First-principles data

r²SCAN predicts that a V_Pt^{0} center (12-fold site) in Sc2Pt3CuSi4 (P-4m2) (40-atom cell, from the pure elements) has a defect formation energy of 2.69 eV.
PBEsol predicts that a Rh_Hf^{0} center in YHf2Rh3 (P4/mmm) (24-atom cell, from the pure elements) has a defect formation energy of 1.62 eV.
PET-OMat-S (machine-learned potential) predicts that a neutral Ta vacancy (next to 4 Nb and 4 Ta) in Ta3Nb (P4/mmm) (32-atom cell, Ta-rich) has a defect formation energy of 2.48 eV.
N12 predicts that a V_Ga^{0} center (site 3 of 8) in Ga8TeSe5S2 (P1) (32-atom cell, from the pure elements) (remark: doubtful: it includes the strain energy of another functional's geometry) has a defect formation energy of 2.09 eV.
PET-OMat-S (machine-learned potential) gives a V_Nb^{0} center in A15 Nb3Sb (32-atom cell, Nb-rich) a defect formation energy of 1.97 eV.
r2SCAN+SOC gives a Ru_Ge^{0} center in BaRu2Ge2 (Fddd) (30-atom cell, from the pure elements) (remark: doubtful: it includes the strain energy of another functional's geometry) a defect formation energy of 3.49 eV.
r²SCAN predicts that a neutral Pd vacancy in La2PdCu3 (Fmmm) (36-atom cell, from the pure elements) has a defect formation energy of 1.94 eV.
r2SCAN+rVV10+SOC gives a Cu_i^{0} center in BiIn2SbTe6 (Cm) (30-atom cell, from the pure elements) (remark: doubtful: it includes the strain energy of another functional's geometry) a defect formation energy of 0.59 eV.
PET-OMat-S (machine-learned potential) gives a neutral S vacancy (6-fold site) in a sheet of Sb2STe2 (40-atom cell, from the pure elements) a defect formation energy of 1.49 eV.
LDA predicts that a neutral Te vacancy (site 4 of 6) in Cd2ZnTe3 (Pm) (24-atom cell, from the pure elements) (remark: doubtful: it includes the strain energy of another functional's geometry) has a defect formation energy of 3.19 eV.
optB88-vdW gives a neutral Ba vacancy in Ba2CuGa3Al4 (P-4m2) (30-atom cell, from the pure elements) (remark: doubtful: it includes the strain energy of another functional's geometry) a defect formation energy of 3.06 eV.
PET-OMat-S (machine-learned potential) predicts that a Cd_Zn^{0} center (site 4 of 4) in Mg3CdZn4S8 (P3m1) (64-atom cell, from the pure elements) has a defect formation energy of 0.37 eV.
optB88-vdW predicts that a V_Ge^{0} center (10-fold site) in BaPd6Ge4 (P-6m2) (33-atom cell, from the pure elements) (remark: doubtful: it includes the strain energy of another functional's geometry) has a defect formation energy of 0.89 eV.
HSE06+D3(BJ) predicts that a Hf_i^{0} center in HfZrSe3Te (Pm) (24-atom cell, from the pure elements) (remark: doubtful: it includes the strain energy of another functional's geometry) has a defect formation energy of -1.14 eV.
optB88-vdW gives a neutral Ge vacancy in α-cristobalite GeO2 (P41212) (24-atom cell, O-rich) (remark: doubtful: it includes the strain energy of another functional's geometry) a defect formation energy of 5.48 eV.
HSE06+D3(BJ) gives a Te_Ti^{0} center (9-fold site) in Ti3Te2 (I4/mmm) (45-atom cell, Ti-rich) (remark: doubtful: it includes the strain energy of another functional's geometry) a defect formation energy of 1.39 eV.
PET-OMAD-S (machine-learned potential) predicts that a V_Sb^{0} center (site 2 of 2) in Au4In3Sn3Sb2 (Cm) (36-atom cell, from the pure elements) has a defect formation energy of 0.15 eV.
MACE-MPA-0 (machine-learned potential) gives an Al_i^{0} center in Y2NiAl8 (P4/mmm) (33-atom cell, from the pure elements) a defect formation energy of 0.76 eV.
PET-OMAD-S (machine-learned potential) predicts that a V_Ti^{0} center (site 2 of 4) in Ti9InAl2 (P4/mmm) (24-atom cell, from the pure elements) has a defect formation energy of 2.14 eV.
PBEsol gives a neutral V vacancy (6-fold site) in V3C2Si (P63/mmc) (48-atom cell, from the pure elements) a defect formation energy of 4.91 eV.
optB88-vdW gives a V_Al^{0} center in Sc2AlSi2 (Immm) (40-atom cell, from the pure elements) (remark: doubtful: it includes the strain energy of another functional's geometry) a defect formation energy of 1.54 eV.
r²SCAN predicts that an O_i^{0} center in InAl5P2Sb4 (P1) (36-atom cell, from the pure elements) has a defect formation energy of -2.85 eV.
SCAN predicts that a C_i^{0} center in Hf3TaAl2C2 (P3m1) (32-atom cell, from the pure elements) (remark: doubtful: it includes the strain energy of another functional's geometry) has a defect formation energy of 0.87 eV.
SG4 predicts that a neutral Se vacancy in AuGa2Se4 (P-42m) (28-atom cell, from the pure elements) (remark: doubtful: it includes the strain energy of another functional's geometry) has a defect formation energy of 0.98 eV.
r2SCAN+D3(BJ)-ATM predicts that a V_O^{0} center in a sheet of ZrP2O6F2 (33-atom cell, from the pure elements) has a defect formation energy of 4.69 eV.
r2SCAN+SOC gives a neutral Pt vacancy in Mg3Pt2Au (P4/mmm) (54-atom cell, from the pure elements) (remark: doubtful: it includes the strain energy of another functional's geometry) a defect formation energy of 1.80 eV.
MACE-MPA-0+D3(BJ) (machine-learned potential) gives a neutral Se vacancy (6-fold site) in a sheet of Mg2Al2S2Se3 (36-atom cell, from the pure elements) a defect formation energy of 3.39 eV.
r²SCAN predicts that a V_W^{0} center (next to 4 Ge and 6 Si) in W2Mo2GeSi7 (P4mm) (48-atom cell, from the pure elements) has a defect formation energy of 3.19 eV.
PBEsol gives a neutral In-on-Ga antisite (next to 3 As and 1 Sb) in In2Ga3As3Sb2 (Cm) (30-atom cell, from the pure elements) a defect formation energy of 0.16 eV.
r²SCAN gives a neutral Re-on-S antisite (site 4 of 4) in ReS₈VW₂ (Imm2) (24-atom cell, from the pure elements) (remark: doubtful: it includes the strain energy of another functional's geometry) a defect formation energy of 5.74 eV.
BEEF-vdW gives a V_S^{0} center (site 8 of 8) in MgHg2Zn5S8 (P3m1) (48-atom cell, from the pure elements) (remark: doubtful: it includes the strain energy of another functional's geometry) a defect formation energy of 3.34 eV.
HSE06 predicts that a V_Fe^{0} center in Mn5FeGe3 (P6_3/mcm) (36-atom cell, from the pure elements) (remark: doubtful: it includes the strain energy of another functional's geometry) has a defect formation energy of -0.23 eV.